HISS predicts that Sc3Zr [P-6m2, #187] has a theoretical band gap of 0.00 eV. hybrid DFT (HSE06) predicts that the (11-20) surface of Nb3TiC2Ge2 [P3m1] (4.7 Å film) has a theoretical band gap of 0.00 eV.